Computed values

AlN(0001) with a mixed 3:1 NH<sub>2</sub>:NH<sub>3</sub> termination, one group on every top Al atom, reaction Ru(dmbd)(CO)3 → Ru(dmbd)(CO)2* + CO (Ru(dmbd)(CO)3 = tricarbonyl(2,3-dimethylbutadiene)ruthenium), A = 1.00 nm² per cell / r2SCAN+rVV10 (remark: the polar slab has an unscreened field) / length of the new Ru-N bond in the product 2.46 Å
amorphous Si<sub>3</sub>N<sub>4</sub> film surface with NH<sub>2</sub> and NH site densities of 4.3 and 4.3 nm⁻², respectively, reaction Ru(chd)(CO)3 → Ru(chd)(CO)2* + CO (Ru(chd)(CO)3 = tricarbonyl(1,3-cyclohexadiene)ruthenium), A = 1.16 nm² per cell / r2SCAN+rVV10 (remark: its edge-sharing tetrahedra may be unusually reactive; one patch of a glass that a learned potential made; the slab has a lower form) / length of the new Ru-N bond in the product 2.31 Å